- N on C's site with added H near the interface of nitrided SiO2 on the polar faces of 4H-SiC, 1.4 Å into the 4H-SiC from interface 1, the Si face, (0001), of 4H-SiC against nitrided SiO2: HISS (remark: one site in one model; its depth differs with its charge; not checked against measurements) passivation reaction energy (negative if exothermic) exchanging atoms with H2 molecules (Fermi level at mid-gap of 4H-SiC) 0.60 eV
- non-crystalline InGaZnO₄, O atom (neighbours Zn at 1.94 Å (which has 3 O), Ga at 1.97 Å (5 O), Zn at 2.10 Å (5 O), In at 2.20 Å (6 O); 3.04 Å from the defect) at an O vacancy with one H 3.5 Å away (charge 0; as H on metal; the missing O was bonded to 1 In, 1 Ga and 2 Zn; the metals nearest to the vacant site are Zn at 1.6 Å, Ga at 2.1 Å, Zn at 2.2 Å, Zn at 2.2 Å and Zn at 3.6 Å): r2SCAN meta-GGA (remark: not checked against measurements; a learned potential made the glass; this form is never the stable one in HSE06) isotropic ¹⁷O hyperfine coupling -13.7 MHz, principal ¹⁷O hyperfine value (smallest in size) -7.0 MHz, principal ¹⁷O hyperfine value (middle in size) -7.2 MHz, principal ¹⁷O hyperfine value (largest in size) -26.9 MHz